## AlBN2 [P3m1], -1.2% uniaxial strain along [0001]
CHGNet 0.3.0 (machine-learned potential) results
lowest ω_opt(Γ) (< 0 if imaginary): 166.2 cm-1

## NaHTeO4 [P21/c]
MACE-MPA-0 (machine-learned potential) results
lowest ω_opt(Γ) (< 0 if imaginary): 39.28 cm-1

## tetragonal Pt6InAs [P4/mmm]
PET-MAD-S 1.6 (machine-learned potential) results
lowest ω_opt(Γ) (< 0 if imaginary): -123.8 cm-1

## B1 zinc(II) oxide, +1% biaxial strain parallel to (001), zero out-of-plane strain
DFT (PBEsol) results
lowest ω_opt(Γ) (< 0 if imaginary): 202.5 cm-1